First-principles data

an interstitial H atom in the subsurface layers of the Co/Si-terminated CoSi2(110) slab (the most weakly bound atom of an adsorbed layer of 9.9 H atoms/nm² (8 per cell), with the others left on the surface, most stable site up to 2.15 Å deep) was studied in r2SCAN+rVV10 on rescaled rev-vdW-DF2 geometries (remark: the same calculation in rev-vdW-DF2 missed its lab check on pure metals; reference state: metastable, as a structure with another adatom moved lies lower), where its energy relative to H on the surface equals 1.38 eV.

Within rev-vdW-DF2, H occupying interstitial sites beneath the TiN(100) surface (the most weakly bound atom of an adsorbed layer of 9.8 H atoms/nm² (7 per cell), with the others left on the surface, most stable site 2.15 to 4.3 Å deep) (remark: this method missed its lab check on pure metals; reference state: metastable, as a structure with two adatoms bonded lies lower) is found to have an energy relative to H on the surface of 1.91 eV.

Within rev-vdW-DF2, H absorbed interstitially just under the (110) surface of W (the most weakly bound atom of an adsorbed layer of 10.5 H atoms/nm² (6 per cell), with the others left on the surface, most stable site up to 2.15 Å deep) (remark: this method missed its lab check on pure metals) is found to have an energy relative to H on the surface of 1.34 eV.

Within rev-vdW-DF2, H absorbed interstitially just under the (10-10) surface of Ru (the most weakly bound atom of an adsorbed layer of 14.4 H atoms/nm² (10 per cell), with the others left on the surface, most stable site 2.15 to 4.3 Å deep) (remark: this method missed its lab check on pure metals) is found to have an energy relative to H on the surface of 0.73 eV.